Relaxed structures from a DFT study of these cases:
- Si on Ga's site with added H near the interface of Si3N4 on the polar faces of Al0.25Ga0.75N
- Si on Ga's site near the interface of Si3N4 on the polar faces of Al0.25Ga0.75N

They can include metastable forms and reference structures, such as a clean host or a free molecule. Learned potentials proposed many of the starting structures, and made any amorphous part.

A periodic cell (Al20Ga54H22N146Si51, charge +1, net moment 1 μB), relaxed in HSE06:
293
Lattice="11.4786 0 0 -0.4415 11.4701 0 -0.3003 -0.2072 23.7841" pbc="T T T"
H 7.234 10.322 0.022
N 10.187 1.201 0.475
N 0.03 6.627 0.537
N 9.167 4.406 0.682
N 6.978 1.981 0.81
N 3.821 2.712 0.837
N 0.742 3.518 0.839
N 6.078 5.027 0.769
N 2.107 8.898 0.845
N 10.546 9.678 0.825
N 4.294 11.074 0.776
N 8.287 7.369 0.917
N 5.224 8.039 0.917
N 1.622 0.415 0.966
N 3.084 5.803 0.979
N 7.448 10.419 1.004
Ga 8.732 2.497 1.234
Ga 10.124 7.851 1.319
Al 9.23 10.969 1.301
Ga 6.52 0.276 1.424
Ga 3.35 0.892 1.433
Al 0.391 1.677 1.355
Ga 5.672 3.193 1.395
Ga 10.943 4.869 1.392
Ga 7.821 5.569 1.438
Ga 1.773 7.05 1.374
Al 0.822 10.187 1.414
Ga 2.565 4.089 1.458
Al 4.75 6.266 1.454
Ga 6.968 8.628 1.537
Ga 3.882 9.328 1.494
N 9.201 10.937 3.226
N 0.339 1.754 3.277
N 8.772 2.515 3.251
N 10.947 4.844 3.31
N 10.079 7.833 3.287
N 0.839 10.073 3.327
N 6.501 0.205 3.374
N 3.47 0.952 3.388
N 5.639 3.32 3.359
N 2.555 4.051 3.41
N 7.805 5.542 3.366
N 4.806 6.328 3.379
N 1.711 7.114 3.378
N 3.871 9.32 3.425
N 6.922 8.609 3.45
Ga 1.664 0.442 3.907
Ga 10.075 1.243 3.925
Ga 6.977 2.014 3.916
Ga 9.184 4.283 3.941
Al 3.02 5.827 3.913
Ga 10.52 9.643 3.893
Ga 7.425 10.432 3.949
Ga 3.882 2.752 3.986
Ga 0.784 3.519 3.961
Al 6.066 5.053 3.969
Ga -0.053 6.604 3.982
Ga 8.304 7.336 3.961
Al 5.187 8.077 4.011
Al 2.113 8.854 3.994
Ga 4.32 11.141 4.031
N 10.498 9.645 5.849
N 1.661 0.447 5.903
N 10.072 1.225 5.888
N 6.964 1.957 5.895
N 3.865 2.744 5.934
N 0.749 3.542 5.922
N 9.229 4.295 5.898
N 6.078 5.039 5.858
N 2.968 5.845 5.85
N -0.059 6.561 5.947
N 8.303 7.355 5.908
N 5.153 8.13 5.896
N 2.122 8.86 5.91
N 7.39 10.452 5.91
N 4.339 11.126 5.987
Al 6.517 0.215 6.515
Ga 0.36 1.739 6.548
Ga 8.734 2.495 6.499
Ga 5.642 3.253 6.524
Ga 2.544 4.051 6.518
Al 10.957 4.8 6.516
Ga 7.846 5.546 6.48
Ga 4.744 6.315 6.509
Al 1.697 7.096 6.492
Ga 10.079 7.869 6.478
Ga 6.938 8.64 6.481
Al 3.857 9.368 6.525
Ga 0.776 10.138 6.521
Ga 9.176 10.914 6.476
Ga 3.424 0.958 6.56
N 6.519 0.211 8.423
N 8.745 2.477 8.448
N 10.964 4.815 8.416
N 7.811 5.548 8.418
N 1.7 7.113 8.39
N 6.902 8.621 8.428
N 3.854 9.335 8.422
N 3.373 0.973 8.525
N 0.39 1.701 8.524
N 5.608 3.273 8.484
N 2.585 4.01 8.482
N 4.798 6.309 8.471
N 10.082 8.019 8.451
N 9.243 10.831 8.453
N 0.615 10.142 8.577
Ga 9.18 4.302 9.023
Al 6.081 5.026 9.046
Ga -0.052 6.619 9.017
Ga 8.256 7.354 8.995
Al 5.176 8.083 9.021
Si 10.431 9.661 9.02
Ga 10.08 1.222 9.093
Ga 6.959 1.995 9.089
Al 3.868 2.751 9.095
Ga 0.822 3.522 9.134
Ga 2.998 5.814 9.1
Ga 7.378 10.39 9.066
Ga 4.283 11.131 9.068
Al 1.662 0.447 9.189
Ga 2.097 8.861 9.159
N 10.166 9.651 10.786
N 9.193 4.313 10.943
N 6.112 4.991 10.938
N -0.022 6.658 10.936
N 8.293 7.336 10.893
N 5.211 8.067 10.904
N 10.056 1.275 11.033
N 3.902 2.79 10.992
N 2.944 5.855 11.047
N 7.339 10.408 11.018
N 4.245 11.052 11.007
N 1.709 0.489 11.087
N 7.033 1.981 11.059
N 0.806 3.497 11.126
N 2.216 8.829 11.114
H -0.435 9.947 11.254
Ga 10.967 4.867 11.527
Ga 10.034 7.828 11.549
Ga 6.421 0.183 11.599
Al 8.783 2.585 11.57
Ga 5.665 3.232 11.634
Ga 7.836 5.594 11.588
Ga 4.771 6.263 11.567
Ga 6.966 8.575 11.556
Al 3.969 9.254 11.615
Ga 3.488 1.014 11.694
Al 0.349 1.7 11.661
Al 1.667 7.107 11.699
Ga 8.988 11.064 11.713
Ga 2.594 4.067 11.792
Ga 1.229 10.213 12.162
H 0.224 1.527 13.235
H 3.683 1.124 13.275
N 6.102 0.027 13.435
N 8.97 2.95 13.37
N 10.822 5.224 13.45
N 10.008 7.849 13.443
N 7.002 8.274 13.441
N 8.112 5.778 13.49
N 5.045 6.082 13.456
N 1.409 7.213 13.569
N 4.12 8.648 13.569
N 5.586 3.13 13.739
N 2.962 4.285 13.663
N 9.033 -0.012 13.771
H 6.556 3.39 13.944
H 0.011 4.564 13.88
Si 9.181 4.571 13.928
Si 8.421 7.425 13.999
H 4.317 9.581 13.962
N 1.843 9.883 13.989
Si -0.199 6.875 14.112
Si 5.531 7.587 14.055
Si 4.564 4.643 14.227
H 0.471 2.659 14.301
H 9.346 10.964 14.296
Si 2.475 8.317 14.382
Si 5.641 1.357 14.48
Si 6.972 11.189 14.488
Si 8.873 1.729 14.556
N 0.573 3.401 15.002
N 7.302 1.386 15.144
Si 2.192 3.91 15.136
Si 0.987 10.607 15.195
N 1.56 0.816 15.403
N 10.743 10.625 15.54
N 9.226 4.306 15.59
N 10.134 1.826 15.746
N 3.397 2.756 15.712
N 8.495 7.874 15.701
N 4.694 0.49 15.789
N 5.729 7.645 15.765
N 6.61 10.183 15.79
N -0.376 6.803 15.86
Si 10.641 3.452 16.024
N 4.714 4.848 15.955
Si -0.071 0.793 16.136
N 2.853 8.004 16.06
Si 3.058 1.198 16.161
H 9.055 5.088 16.207
N 1.958 5.257 16.262
Si 7.064 8.596 16.297
Si 9.822 7.59 16.754
Si 4.426 7.918 16.781
N 1.328 10.024 16.822
Si 5.295 10.871 16.791
H 6.441 2.076 16.949
Si 4.553 3.36 16.858
Si 0.5 5.755 17.008
Si 3.451 5.407 17.068
Si -0.335 10.194 17.178
N 4.28 9.571 17.39
N 11.078 4.216 17.465
Si 2.553 9.144 17.49
N 5.709 2.376 17.596
H 6.826 6.05 17.697
N 2.618 1.368 17.801
N 10.313 8.914 17.8
N -0.136 0.316 17.861
N 9.415 6.432 17.941
N 6.86 0.128 18.042
N 4.093 6.695 17.979
N 7.101 8.772 18.012
N 3.508 4.016 18.07
H 2.071 0.622 18.203
N 0.617 6.75 18.443
H 8.739 2.149 18.56
Si 7.944 5.994 18.652
Si 7.381 10.365 18.742
Si 2.691 2.74 18.808
Si 10.073 3.893 18.907
Si 5.915 1.285 19.024
N 9.663 2.212 18.975
N 8.367 4.433 19.207
Si 10.581 6.515 19.23
N 2.142 8.83 19.214
Si 10.374 0.687 19.277
N 8.989 10.674 19.36
Si 10.117 9.297 19.499
Si 6.513 8.126 19.577
Si 4.29 6.275 19.695
N 4.992 -0.065 19.821
N 1.315 3.03 19.833
Si 1.615 7.258 19.803
N 10.946 4.98 19.933
N 3.832 2.295 19.987
N 5.436 4.903 20.048
N 2.575 5.856 20.139
N 7.509 6.86 20.102
N 4.91 7.927 20.139
N 6.413 2.485 20.24
N 9.906 7.772 20.176
N 6.65 9.754 20.178
Si 7.114 4.061 20.302
N 2.15 0.317 20.364
N -0.012 9.887 20.442
Si 1.733 10.059 20.437
Si 1.137 4.656 20.476
Si 4.909 3.363 20.629
Si 3.782 0.733 20.66
Si 4.795 9.739 20.664
Si 1.137 1.597 20.909
N 10.997 0.935 21
H -0.368 10.704 20.953
Si 8.699 7.371 21.323
N 0.702 7.358 21.409
H 0.158 8.218 21.356
N 3.152 9.888 21.533
Si 7.273 10.088 21.776
N 8.38 0.274 22.018
N 7.347 4.328 22.043
N 0.776 4.824 22.189
N 9.547 6.024 22.216
N 8.209 8.738 22.183
H 7.57 0.828 22.309
N 4.072 0.942 22.34
N 4.508 3.643 22.279
N 5.542 10.151 22.266
Si 9.813 1.254 22.372
N 1.667 2.292 22.402
N 10.106 3.032 22.385
H 5.462 6.145 22.403
Si -0.168 6.232 22.493
Si 8.956 4.404 22.691
Si 5.76 4.753 22.795
Si 4.057 10.828 22.809
Si 3.419 2.411 22.899
Si 0.366 3.344 22.897
H 1.878 8.676 23.609
H 10.195 9.451 23.586
H 7.932 7.327 23.691
H 4.95 7.882 23.681

A periodic cell (Al20Ga54H22N146Si51), relaxed in HSE06:
293
Lattice="11.4786 0 0 -0.4415 11.4701 0 -0.3003 -0.2072 23.7841" pbc="T T T"
H 7.281 10.312 0.021
N 10.198 1.205 0.472
N 0.041 6.635 0.53
N 9.174 4.413 0.679
N 6.992 1.983 0.804
N 3.833 2.717 0.83
N 0.751 3.527 0.836
N 6.092 5.028 0.767
N 2.126 8.902 0.844
N 10.563 9.685 0.824
N 4.306 11.078 0.769
N 8.306 7.374 0.919
N 5.247 8.043 0.919
N 1.636 0.421 0.957
N 3.102 5.809 0.966
N 7.468 10.421 1.006
Ga 8.744 2.503 1.244
Ga 10.141 7.86 1.328
Al 9.249 10.974 1.312
Ga 6.537 0.277 1.424
Ga 3.364 0.896 1.435
Al 0.405 1.683 1.356
Ga 5.687 3.194 1.401
Ga 10.952 4.879 1.395
Ga 7.835 5.577 1.448
Ga 1.787 7.053 1.374
Al 0.841 10.193 1.418
Ga 2.581 4.096 1.457
Al 4.766 6.27 1.456
Ga 3.904 9.332 1.494
Ga 6.991 8.632 1.551
N 9.225 10.943 3.229
N 0.357 1.762 3.274
N 8.792 2.521 3.254
N 10.963 4.858 3.31
N 10.103 7.845 3.288
N 0.865 10.078 3.325
N 6.525 0.208 3.373
N 3.493 0.957 3.382
N 5.662 3.325 3.361
N 2.578 4.055 3.403
N 7.829 5.555 3.374
N 4.829 6.33 3.377
N 1.731 7.112 3.372
N 3.902 9.324 3.419
N 6.954 8.614 3.46
Ga 1.687 0.449 3.914
Ga 10.096 1.246 3.94
Ga 6.999 2.017 3.931
Al 3.043 5.83 3.917
Ga 10.546 9.651 3.911
Ga 3.903 2.754 3.994
Ga 0.803 3.532 3.961
Ga 9.204 4.29 3.955
Al 6.092 5.058 3.98
Ga -0.037 6.62 4.002
Ga 8.342 7.347 3.992
Al 5.218 8.08 4.015
Al 2.143 8.853 3.99
Ga 7.452 10.439 3.968
Ga 4.343 11.147 4.039
N 3.002 5.843 5.845
N 1.687 0.456 5.891
N 10.093 1.225 5.895
N 6.989 1.96 5.904
N 3.891 2.744 5.938
N 0.772 3.566 5.91
N 9.254 4.303 5.906
N 6.114 5.045 5.867
N 8.357 7.374 5.938
N 5.195 8.129 5.894
N 2.172 8.848 5.889
N 10.536 9.662 5.854
N 7.421 10.458 5.922
N -0.041 6.586 5.96
N 4.364 11.132 5.991
Al 6.544 0.216 6.533
Ga 0.385 1.757 6.541
Ga 8.764 2.498 6.521
Ga 5.667 3.257 6.538
Ga 2.569 4.053 6.521
Al 10.98 4.822 6.528
Ga 7.882 5.566 6.506
Ga 4.775 6.319 6.515
Al 1.727 7.092 6.489
Ga 6.976 8.645 6.504
Al 3.897 9.365 6.521
Ga 0.829 10.13 6.515
Ga 9.214 10.908 6.524
Ga 3.436 0.959 6.585
Ga 10.127 7.923 6.579
N 6.539 0.209 8.439
N 10.982 4.845 8.422
N 7.85 5.579 8.441
N 1.738 7.076 8.377
N 6.94 8.619 8.446
N 3.917 9.324 8.413
N 3.368 0.97 8.547
N 0.416 1.768 8.484
N 8.768 2.486 8.462
N 5.628 3.277 8.496
N 2.617 4.007 8.481
N 4.831 6.311 8.473
N 0.793 10.088 8.489
N 9.244 10.829 8.488
N 10.16 8.121 8.556
Ga 9.204 4.308 9.03
Al 6.116 5.034 9.049
Ga -0.04 6.665 9.033
Ga 8.346 7.405 9.022
Al 5.221 8.082 9.028
Ga 10.131 1.21 9.119
Ga 6.986 1.994 9.094
Al 3.88 2.735 9.105
Ga 0.84 3.548 9.119
Ga 3.03 5.802 9.091
Ga 2.159 8.824 9.098
Ga 7.423 10.389 9.075
Ga 4.29 11.133 9.067
Al 1.595 0.417 9.205
Si 10.627 9.914 9.244
H -0.47 11.351 9.797
N 6.127 4.994 10.941
N 8.333 7.365 10.924
N 5.211 8.078 10.915
N 3.902 2.758 11.007
N 9.193 4.308 10.953
N 2.967 5.833 11.037
N -0.013 6.622 10.951
N 7.434 10.399 11.035
N 4.27 11.037 11.008
N 10.051 1.303 11.07
N 7.032 1.973 11.064
N 0.819 3.488 11.121
N 2.18 8.795 11.069
N 10.542 9.674 11.093
N 1.722 0.453 11.157
Ga 10.967 4.851 11.525
Ga 6.471 0.156 11.587
Al 8.773 2.58 11.583
Ga 5.668 3.227 11.629
Ga 7.856 5.61 11.58
Ga 4.784 6.263 11.557
Ga 10.091 7.86 11.581
Ga 6.981 8.586 11.564
Al 3.929 9.256 11.601
Ga 3.504 0.965 11.717
Al 0.349 1.704 11.661
Al 1.671 7.059 11.677
Ga 9.126 11.025 11.732
Ga 2.601 4.05 11.781
Ga 0.957 10.106 11.86
H 0.211 1.526 13.239
H 3.848 1.157 13.314
N 6.097 -0.015 13.414
N 8.929 2.95 13.387
N 6.972 8.274 13.449
N 10.792 5.197 13.452
N 8.077 5.771 13.493
N 5.007 6.097 13.454
N 1.387 7.149 13.546
N 9.988 7.819 13.48
N 4.049 8.68 13.552
N 5.571 3.139 13.722
N 2.945 4.272 13.657
N 9.019 -0.004 13.798
N 1.559 9.822 13.808
H 6.539 3.384 13.95
H -0.023 4.536 13.88
Si 9.147 4.567 13.932
H 4.26 9.614 13.939
Si 8.392 7.413 14.001
Si 5.483 7.607 14.041
Si -0.223 6.84 14.108
Si 4.548 4.644 14.211
H 0.442 2.652 14.304
Si 2.377 8.339 14.313
Si 5.57 1.327 14.414
H 9.317 10.979 14.354
Si 6.952 11.186 14.483
Si 8.827 1.723 14.562
N 0.55 3.388 15.012
N 7.243 1.38 15.126
Si 2.17 3.903 15.125
Si 0.893 10.603 15.106
N 1.523 0.804 15.373
N 10.67 10.652 15.528
N 9.2 4.321 15.599
N 3.364 2.74 15.706
N 8.461 7.858 15.708
N 4.649 0.462 15.762
N 10.09 1.838 15.761
N 5.684 7.653 15.752
N 6.586 10.179 15.788
N 4.696 4.832 15.944
N -0.392 6.791 15.861
Si 10.61 3.458 16.024
N 2.803 8.048 16.003
Si -0.103 0.811 16.128
Si 3.02 1.178 16.142
H 9.043 5.112 16.206
N 1.941 5.253 16.252
Si 7.03 8.59 16.288
Si 9.801 7.585 16.745
Si 4.368 7.931 16.744
N 1.28 10.023 16.744
Si 4.528 3.342 16.837
Si 5.264 10.868 16.771
H 6.397 2.043 16.91
Si 0.485 5.752 17.002
Si 3.436 5.394 17.053
Si -0.37 10.203 17.147
Si 2.505 9.164 17.442
N 4.238 9.577 17.376
N 11.062 4.216 17.466
N 5.681 2.354 17.572
H 6.807 6.054 17.697
N 2.586 1.359 17.787
N 10.296 8.918 17.786
N -0.15 0.318 17.854
N 9.398 6.435 17.94
N 4.048 6.704 17.948
N 6.839 0.123 18.029
N 7.078 8.77 18.004
N 3.494 4.007 18.058
H 2.023 0.625 18.19
N 0.599 6.75 18.435
H 8.742 2.148 18.524
Si 7.928 5.998 18.65
Si 7.363 10.364 18.727
Si 2.671 2.733 18.795
Si 10.06 3.895 18.905
Si 5.901 1.284 19.005
N 9.648 2.214 18.977
N 8.354 4.435 19.2
Si 10.565 6.518 19.224
N 2.105 8.849 19.18
Si 10.361 0.689 19.273
N 8.973 10.677 19.35
Si 10.104 9.302 19.485
Si 6.498 8.128 19.567
Si 4.269 6.283 19.669
N 4.978 -0.059 19.81
N 1.298 3.035 19.824
Si 1.599 7.269 19.782
N 10.93 4.984 19.931
N 3.81 2.3 19.981
N 5.42 4.912 20.028
N 2.559 5.865 20.122
N 7.495 6.865 20.1
N 4.891 7.93 20.117
N 6.393 2.491 20.219
N 9.893 7.779 20.167
N 6.637 9.757 20.168
Si 7.102 4.06 20.293
N 2.136 0.323 20.359
N -0.029 9.894 20.434
Si 1.716 10.067 20.42
Si 1.124 4.663 20.466
Si 4.892 3.372 20.61
Si 4.782 9.745 20.649
Si 3.769 0.736 20.653
Si 1.127 1.604 20.905
N 10.987 0.94 20.997
H -0.386 10.706 20.95
Si 8.689 7.378 21.318
H 0.147 8.225 21.345
N 0.693 7.366 21.395
N 3.139 9.893 21.515
Si 7.261 10.094 21.766
N 8.374 0.278 22.02
N 7.346 4.325 22.033
N 0.772 4.831 22.18
N 9.542 6.033 22.212
N 8.198 8.745 22.175
H 7.568 0.826 22.338
N 4.065 0.943 22.331
N 4.508 3.645 22.268
N 5.53 10.152 22.252
Si 9.81 1.258 22.375
N 1.666 2.3 22.395
N 10.107 3.037 22.383
H 5.464 6.14 22.396
Si -0.17 6.241 22.489
Si 8.956 4.408 22.688
Si 5.763 4.75 22.794
Si 4.051 10.831 22.802
Si 3.421 2.415 22.893
Si 0.367 3.352 22.896
H 1.895 8.681 23.609
H 10.215 9.46 23.586
H 7.948 7.329 23.694
H 4.981 7.887 23.684

A periodic cell (Al20Ga54H22N146Si51), relaxed in HSE06:
293
Lattice="11.4786 0 0 -0.4415 11.4701 0 -0.3003 -0.2072 23.7841" pbc="T T T"
H 7.325 10.271 0.026
N 10.187 1.2 0.471
N 0.028 6.631 0.529
N 9.165 4.411 0.682
N 6.985 1.981 0.8
N 3.827 2.713 0.83
N 0.744 3.527 0.833
N 6.085 5.024 0.774
N 2.119 8.892 0.829
N 10.554 9.679 0.824
N 4.301 11.074 0.763
N 1.628 0.418 0.947
N 8.299 7.373 0.936
N 5.245 8.037 0.921
N 3.102 5.797 0.953
N 7.472 10.409 1.014
Ga 8.735 2.498 1.248
Al 0.395 1.682 1.347
Ga 10.135 7.859 1.345
Al 9.25 10.967 1.329
Ga 6.541 0.268 1.415
Ga 3.358 0.891 1.429
Ga 5.678 3.187 1.408
Ga 10.944 4.873 1.397
Ga 1.783 7.039 1.359
Al 0.835 10.187 1.406
Ga 2.576 4.09 1.462
Ga 7.826 5.574 1.456
Al 4.757 6.267 1.465
Ga 3.896 9.325 1.485
Ga 6.979 8.627 1.574
N 9.229 10.934 3.247
N 0.335 1.765 3.254
N 8.782 2.515 3.26
N 10.949 4.847 3.312
N 1.715 7.084 3.344
N 10.094 7.844 3.308
N 0.86 10.07 3.306
N 6.536 0.201 3.362
N 3.491 0.947 3.368
N 5.65 3.319 3.367
N 2.568 4.041 3.408
N 7.816 5.551 3.383
N 4.814 6.33 3.388
N 3.888 9.318 3.403
N 6.937 8.612 3.483
Ga 1.672 0.453 3.886
Ga 10.09 1.24 3.946
Ga 6.988 2.009 3.93
Al 3.03 5.816 3.922
Ga 10.563 9.651 3.942
Ga 3.891 2.735 4.007
Ga 0.792 3.519 3.963
Ga 9.191 4.284 3.957
Al 6.074 5.055 3.987
Ga -0.045 6.606 3.996
Ga 8.326 7.345 4
Al 5.188 8.088 4.044
Al 2.128 8.826 3.964
Ga 7.456 10.436 3.984
Ga 4.348 11.137 4.022
N 1.638 0.515 5.827
N 2.134 8.751 5.824
N 10.077 1.22 5.912
N 6.984 1.962 5.906
N 3.879 2.713 5.949
N 0.755 3.559 5.922
N 9.237 4.295 5.912
N 6.094 5.045 5.875
N 2.989 5.812 5.852
N 8.337 7.372 5.949
N 5.146 8.158 5.925
N 10.581 9.662 5.894
N 7.451 10.453 5.949
N 4.421 11.141 5.949
N -0.062 6.557 5.961
Al 6.558 0.212 6.524
Ga 0.369 1.751 6.535
Ga 8.747 2.494 6.514
Ga 5.645 3.246 6.533
Ga 2.567 4.024 6.52
Al 10.964 4.804 6.526
Ga 7.863 5.558 6.499
Ga 4.753 6.336 6.515
Al 1.71 7.063 6.472
Ga 10.125 7.91 6.534
Ga 6.938 8.648 6.505
Ga 9.249 10.893 6.539
Ga 3.419 0.873 6.585
Al 3.771 9.442 6.575
Ga 0.952 10.171 6.56
H 2.498 10.581 7.261
N 6.549 0.198 8.441
N 10.977 4.81 8.428
N 7.838 5.556 8.442
N 1.717 7.095 8.376
N 0.412 1.699 8.523
N 8.762 2.47 8.465
N 5.632 3.274 8.5
N 2.602 4.006 8.49
N 4.823 6.297 8.482
N 10.127 8.045 8.542
N 6.94 8.615 8.458
N 3.926 9.288 8.482
N 3.41 1.013 8.577
N 0.643 10.136 8.644
N 9.302 10.808 8.56
Ga 9.195 4.295 9.031
Ga -0.031 6.615 9.03
Ga 8.301 7.365 9.019
Al 5.22 8.062 9.044
Ga 10.106 1.22 9.113
Ga 6.973 1.985 9.095
Al 3.89 2.759 9.115
Ga 0.839 3.517 9.129
Al 6.105 5.022 9.051
Ga 3.017 5.81 9.087
Ga 2.13 8.851 9.116
Ga 7.417 10.382 9.09
Ga 4.293 11.119 9.069
Al 1.692 0.439 9.175
Si 10.527 9.677 9.192
N 6.123 4.987 10.949
N -0.025 6.629 10.949
N 8.328 7.365 10.923
N 5.21 8.063 10.933
N 3.895 2.764 11.018
N 9.188 4.302 10.954
N 2.956 5.835 11.039
N 10.516 9.72 11.026
N 7.409 10.398 11.048
N 4.252 11.038 11.015
N 1.667 0.441 11.103
N 10.061 1.282 11.054
N 7.03 1.969 11.068
N 0.81 3.488 11.131
N 2.167 8.791 11.082
Ga 10.96 4.852 11.528
Ga 6.446 0.161 11.597
Al 8.775 2.572 11.578
Ga 5.662 3.22 11.636
Ga 7.85 5.605 11.583
Ga 4.775 6.255 11.563
Ga 10.081 7.871 11.576
Ga 6.97 8.58 11.57
Al 3.922 9.251 11.595
Ga 3.467 0.962 11.708
Al 0.344 1.706 11.659
Al 1.663 7.058 11.681
Ga 9.097 11.024 11.725
Ga 2.597 4.053 11.787
Ga 0.949 10.107 11.835
H 0.215 1.505 13.234
H 3.693 1.113 13.292
N 6.088 0.02 13.43
N 8.939 2.946 13.381
N 10.786 5.206 13.452
N 8.078 5.774 13.494
N 5.005 6.096 13.46
N 1.379 7.151 13.547
N 9.983 7.836 13.471
N 6.966 8.277 13.454
N 4.041 8.684 13.552
N 5.564 3.134 13.741
N 2.939 4.282 13.662
N 9.017 -0.004 13.793
N 1.539 9.825 13.799
H -0.025 4.547 13.882
Si 9.146 4.567 13.93
H 4.25 9.617 13.941
H 6.533 3.39 13.957
Si 8.386 7.418 14.002
Si 5.475 7.61 14.043
Si -0.23 6.849 14.108
Si 4.539 4.649 14.222
H 0.441 2.654 14.306
Si 2.367 8.346 14.31
H 9.315 10.979 14.351
Si 5.607 1.351 14.46
Si 6.951 11.191 14.486
Si 8.839 1.725 14.563
N 0.544 3.396 15.007
N 7.264 1.386 15.147
Si 2.163 3.91 15.128
Si 0.883 10.607 15.103
N 1.521 0.807 15.375
N 10.662 10.658 15.527
N 9.193 4.317 15.595
N 3.357 2.749 15.709
N 8.455 7.863 15.706
N 4.654 0.481 15.771
N 10.096 1.841 15.761
N 5.676 7.658 15.753
N 6.579 10.183 15.788
N -0.404 6.796 15.859
Si 10.607 3.462 16.025
N 4.688 4.841 15.951
N 2.795 8.053 16
Si -0.102 0.813 16.135
Si 3.016 1.187 16.143
H 9.03 5.107 16.204
N 1.931 5.261 16.253
Si 7.023 8.594 16.288
Si 9.791 7.588 16.748
Si 4.359 7.937 16.744
N 1.27 10.023 16.738
Si 4.519 3.352 16.845
Si 5.26 10.873 16.778
H 6.404 2.067 16.929
Si 0.475 5.758 17.003
Si 3.423 5.402 17.058
Si -0.378 10.204 17.147
Si 2.495 9.167 17.442
N 4.228 9.583 17.372
N 11.054 4.222 17.465
N 5.675 2.369 17.58
H 6.799 6.056 17.696
N 2.579 1.365 17.786
N 10.285 8.921 17.786
N -0.154 0.319 17.857
N 9.388 6.437 17.94
N 4.036 6.712 17.949
N 6.83 0.129 18.03
N 7.07 8.775 18.003
N 3.48 4.014 18.061
H 2.025 0.628 18.193
N 0.588 6.756 18.434
H 8.727 2.152 18.541
Si 7.918 5.999 18.651
Si 7.355 10.369 18.728
Si 2.662 2.738 18.798
Si 10.051 3.899 18.905
Si 5.889 1.29 19.011
N 9.643 2.217 18.972
N 8.345 4.437 19.201
Si 10.555 6.522 19.227
N 2.095 8.853 19.178
Si 10.355 0.692 19.275
N 8.965 10.682 19.348
Si 10.094 9.305 19.486
Si 6.489 8.133 19.567
Si 4.26 6.287 19.671
N 4.967 -0.057 19.806
N 1.29 3.038 19.825
Si 1.588 7.273 19.783
N 10.922 4.988 19.929
N 3.808 2.301 19.976
N 5.41 4.914 20.026
N 2.549 5.87 20.121
N 7.484 6.868 20.099
N 4.882 7.934 20.115
N 6.387 2.494 20.224
N 9.88 7.783 20.167
N 6.629 9.761 20.166
Si 7.093 4.064 20.298
N 2.127 0.328 20.355
N -0.038 9.897 20.433
Si 1.707 10.071 20.419
Si 1.114 4.666 20.468
Si 4.884 3.376 20.614
Si 4.771 9.748 20.648
Si 3.76 0.738 20.653
Si 1.117 1.607 20.907
N 10.978 0.941 20.997
H -0.396 10.708 20.951
Si 8.677 7.38 21.321
H 0.135 8.227 21.345
N 0.68 7.367 21.394
N 3.129 9.896 21.511
Si 7.247 10.099 21.766
N 8.361 0.282 22.017
N 7.335 4.327 22.037
N 0.76 4.834 22.179
N 9.529 6.033 22.21
N 8.184 8.749 22.174
N 5.519 10.154 22.247
H 7.558 0.829 22.341
N 4.056 0.944 22.328
N 4.498 3.647 22.268
Si 9.799 1.258 22.379
N 1.658 2.304 22.393
N 10.097 3.038 22.384
H 5.455 6.139 22.401
Si -0.184 6.242 22.492
Si 8.945 4.408 22.693
Si 5.753 4.749 22.803
Si 4.042 10.832 22.801
Si 3.413 2.416 22.895
Si 0.358 3.355 22.896
H 1.89 8.67 23.594
H 10.19 9.449 23.587
H 7.939 7.33 23.711
H 4.99 7.875 23.686
